Simulation summary

wurtzite AlN, Be(Al)-Si(Al), charge +1, spin 1/2, about Cs symmetry, nucleus: Al with 4 N at 1.87 to 1.90 Å, 1.89 Å from the atom with the most spin, mean of 2 alike | HSE06 hybrid DFT (remark: the isotropic part lacks core polarization) | smallest-magnitude principal component of A(²⁷Al): -25.3 MHz | intermediate-magnitude principal value of the ²⁷Al hyperfine tensor: -28.0 MHz | largest-magnitude principal value of the ²⁷Al hyperfine tensor: -28.7 MHz